At the LAK on r²SCAN geometries level, an In atom (bonded to 5 O; 3.86 Å from the defect) at an O vacancy with one H 2.7 Å away (charge -1; as H on metal; the missing O was bonded to 4 Zn; the metals nearest to the vacant site are Zn at 1.6 Å, Zn at 1.7 Å, Zn at 1.7 Å, Zn at 2.8 Å and Zn at 3.1 Å) in amorphous In-Zn oxide (In:Zn = 1:5) (remark: such values missed their lab check, which had only other elements; a learned potential made the glass; metals trap two of the electrons, and in HSE06 such forms are almost never as stable as charge +1) shows a quadrupole coupling C_Q of ¹¹⁵In of 170 MHz. At the transition-state theory with Eckart tunneling on PW6B95-D3(BJ)//ωB97X-D3(BJ) level, the gas-phase reaction ZrCl$_4$ + CH$_3$SH → Zr(CH$_3$S)Cl$_3$ + HCl (remark: the same calculation in ωB97M-V missed its lab check on rates) shows a log10 of the rate constant in cm³ molecule⁻¹ s⁻¹ (100 °C, high-pressure limit) of -21.6, a log10 of the rate constant in cm³ molecule⁻¹ s⁻¹ (200 °C, high-pressure limit) of -19.9, a log10 of the rate constant in cm³ molecule⁻¹ s⁻¹ (300 °C, high-pressure limit) of -18.7 and a log10 of the rate constant in cm³ molecule⁻¹ s⁻¹ (400 °C, high-pressure limit) of -17.9. At the r²SCAN+rVV10 level, a single Na adatom on the W(100) surface (remark: this method missed its lab check on barriers; the slab's magnetism may be an artefact) shows a hopping diffusion barrier in the easiest direction of 0.122 eV. According to HSE06-D3(BJ)//r²SCAN+rVV10, the ligand transfer F* + SiCl4 → Cl* + SiFCl3, which hands Cl to the added Ga atom (originally bonded to 6 F) on GaF3(01-12) with one added GaF3 unit (2.01 nm² cell) (remark: not checked against measurements) has an adsorption energy before reaction (negative if bound) of -0.62 eV, a reaction energy (from the separated reactants to the adsorbed products, before desorption) of -0.26 eV and a reaction energy (from the separated reactants to the separated products, in the surface's lowest form found) of -0.85 eV. At the HISS level, the H-S pair (H$_{i}$–S$_{As}$) in zinc-blende gallium monoarsenide (total magnetic moment 0 μB for q = +2 and 1 μB for q = +1, metastable configuration at q = +1) (remark: one charge is never the lowest (negative U); the pair isn't bound at some charges; such values missed their lab check) shows an emission width at 0 K (electron capture at charge +2) of 0.17 eV and an emission width at 0 K (hole capture at charge +1) of 0.24 eV. According to DFT-r2SCAN, the Sb-As pair (Sb$_{Ge}$–As$_{Ge}$) in rutile germanium(IV) oxide (space group P4$_2$/mnm, No. 136) (minimum-energy configuration at every charge state) (remark: not checked against measurements) has a relaxation volume (charge 0) of 17.6 Å³, a slope of the formation energy with tensile biaxial strain in the (001) plane (charge 0) of -277 meV/% and a slope of the formation energy with tensile strain under uniaxial stress along [100] (charge 0) of -73 meV/%. According to DFT-r2SCAN, an O atom (bonded to 2 In and 1 Ga; 3.62 Å from the defect) at interstitial H (charge -1; as a hydroxyl; nearest metals Zn at 2.4 Å, In at 2.7 Å, In at 3.1 Å, Ga at 3.1 Å and Ga at 3.2 Å) in amorphous oxide with a metal composition of In:Ga:Zn = 4:1:1 (remark: such values missed their lab check; a learned potential made the glass; it may ionize in a larger cell; metals trap two of the electrons, and in HSE06 such forms are almost never as stable as charge +1; includes a lasting rearrangement of the glass) has a quadrupole coupling C_Q of ¹⁷O of 4.33 MHz and a field-gradient asymmetry η of 0.26. At the RPBE//r²SCAN+rVV10 level, the reaction H* + H* → H2(g) (recombinative desorption) at two bonded surface atoms (In-H and N-H) on otherwise unpassivated InN(11$\bar{2}$0) surface (surface supercell of 1.40 nm²) (remark: r2SCAN+rVV10 missed its lab check on barriers) shows an activation barrier of 2.00 eV and a reverse barrier (from the adsorbed products) of 0.89 eV. At the RPBE//rev-vdW-DF2 level, the surface reaction SiH$_2$I$_2$* → SiHI$_2$* + H* over IrSi(011), Si-terminated, axes b < a < c, with a preadsorbed I density of 8.3 per nm² (A = 1.57 nm²) (remark: not checked against measurements; the layer rearranges into a higher form than its reference, and a lower one may exist; an adsorbed state may be short-lived) shows a reaction energy (each species adsorbed separately) of 1.70 eV. According to DFT-r2SCAN, an O atom (bonded to 2 In, 1 Ga and 1 Zn; 2.92 Å from the defect) at an O vacancy (charge +2; the missing O was bonded to 1 In, 1 Ga and 1 Zn; nearest metals In at 2.2 Å, Ga at 2.3 Å, Zn at 2.4 Å, Zn at 3.2 Å and Zn at 3.3 Å) in amorphous oxide with a metal composition of In:Ga:Zn = 1:1:2 (remark: such values missed their lab check; a learned potential made the glass) has a quadrupole coupling C_Q of ¹⁷O of -3.03 MHz and a field-gradient asymmetry η of 0.24. According to DFT-r2SCAN, an O atom (bonded to 1 Ga and 2 Zn; 3.46 Å from the defect) at an O vacancy (charge 0; the missing O was bonded to 4 Zn; nearest metals Zn at 1.5 Å, Zn at 1.6 Å, Zn at 1.9 Å, Zn at 2.2 Å and Zn at 3.1 Å) in amorphous ternary oxide containing gallium and zinc in a mole ratio of 1 to 2 (remark: such values missed their lab check; a learned potential made the glass) has a quadrupole coupling C_Q of ¹⁷O of 4.99 MHz and a field-gradient asymmetry η of 0.46. According to rev-vdW-DF2, subsurface interstitial H under the Ru(10-10) surface (the most weakly bound atom of an adsorbed layer of 10.1 H atoms/nm² (7 per cell), with the others left on the surface, most stable site 2.15 to 4.3 Å deep) (remark: this method missed its lab check on pure metals) has an energy relative to H on the surface of 0.82 eV.